| compound | symmetry | case | theory | remark | result |
|---|---|---|---|---|---|
| ordered SrSi1.5Ge0.5 | Pmm2, no. 25 | - | DFT-r2SCAN | - | volume 24.2 Å³/atom |
| Zn5SeTe4 | R3m | - | Stillinger-Weber (force field) | without LO-TO splitting | highest zone-center phonon frequency 305 cm-1 |
| Zn2PbGeP4 | I-4 | - | DFT (LDA) | - | bulk modulus 79 GPa |
| Y4ZrTa3As4 | C2/m | - | DFT-PBEsol | - | formation energy -0.93 eV/atom |
| PbSi3CGe3 | Amm2, no. 38 | - | DFT (LDA) | - | density of states within about 0.2 eV of the Fermi level 0.272 states/eV per atom |
| PbHg2ZnTeS3 | Pmm2, no. 25 | - | SCAN | doubtful: it includes the strain energy of another functional's geometry | formation energy -0.38 eV/atom |
| chalcopyrite Ga0.5Al0.5As | I-42d, no. 122 | - | DFT-r2SCAN | - | density 4.486 g/cm³; mean distance to the nearest neighbour 2.456 Å; lattice constant a 5.671 Å; lattice constant c 11.35 Å; shortest distance from Ga to another atom 2.458 Å |
| LaSeO3Cl | P21/m, no. 11 | - | DFT-HSE06 | without LO-TO splitting | highest zone-center phonon frequency 884 cm-1 |
| ZnSnP2 | P-4m2, no. 115 | +1% (001) biaxial strain | MACE-MPA-0 (machine-learned potential) | - | energy relative to the unstrained cell 1.459 meV/atom; mean in-plane stress, positive in tension 0.993 GPa |
| Ta2W2Nb | I4mm, no. 107 | - | PET-OMAD-S (machine-learned potential) | without LO-TO splitting | highest zone-center phonon frequency 209 cm-1 |
| ordered In0.25Al0.75N | P3m1, no. 156 | - | DFT-HSE06 | - | computed smallest direct gap 2.595 eV |
| Ti6O | P-31m, no. 162 | - | CHGNet 0.3.0 (machine-learned potential) | - | lowest optical phonon at the zone centre (negative if imaginary) -102.3 cm⁻¹ |
| RuAg4 | R-3m, no. 166 | lattice fixed to that of RuPt4 | HISS | - | density of states within about 0.2 eV of the Fermi level 0.271 states/eV per atom; spin polarisation near the Fermi level -14.43 % |
| NbWAlCu | Pmm2, no. 25 | lattice fixed to that of NbWIrCu | DFT-PBEsol | - | density of states within about 0.2 eV of the Fermi level 0.695 states/eV per atom; mean Fermi velocity 3.015 10⁵ m/s; Drude plasma energy (mean over directions) 4.221 eV; resistivity times mean free path, ρλ (mean over directions) 11.39 10⁻¹⁶ Ω m² |
| RbScTe2 | P-3m1, no. 164 | - | DFT-HSE06 | - | computed band gap 1.70 eV |
| SrO2 | Immm, no. 71 | at a pressure of 10 GPa | DFT-r2SCAN | - | computed band gap 2.76 eV |
| VMoP2 | Imm2 | - | DFT-HSE06 | - | computed band gap 0.00 eV |
| ZrNbAs2 | P63mc, no. 186 | - | DFT-PBEsol | - | formation energy -0.84 eV/atom |
| Nb2CuC | R-3m | on the lattice of Nb2AuC | DFT-PBEsol | without LO-TO splitting | highest zone-center phonon frequency 631 cm-1 |
| Ru4NiPd3P4 | P-43m, no. 215 | - | DFT-r2SCAN | - | highest zone-centre vibration of the computed cell 418.4 cm⁻¹; energy of mixing from RuPdP and RuNiP in the F-43m structure 11.85 meV/atom |
| Ag2ZnSiS2Te2 | C2 | - | DFT-r2SCAN | doubtful | hole mass (harmonic mean over directions) 0.997 m_e |
| pyrochlore Lu2V2O7 | Fd-3m | -1.2% uniaxial strain along [110] | DFT-HSE06 | - | volume 10.9 Å³/atom |
| Ca5VO6 | C2/m, no. 12 | uniaxially strained by -2% along [010] | DFT-HSE06 | not the ground state | volume 12.9 Å³/atom |
| CdAl4P4Se | R3m, no. 160 | - | r2SCAN+D4 | - | hole mass (harmonic mean over directions) 0.475 m_e |